First-principles data

Compound	Space group	Functional	Result	expt.
K<sub>3</sub>LiTi<sub>4</sub>O<sub>10</sub>	#63	r²SCAN+rVV10	density 3.34 g/cm³; cohesive energy 5.90 eV/atom	-
Cs3MnCl5	I4/mcm	r²SCAN+U+rVV10	density 3.44 g/cm³; energy above competing phases 18 meV/atom	density 3.3 g/cm³ (Cs3CoCl5 type, X-ray density)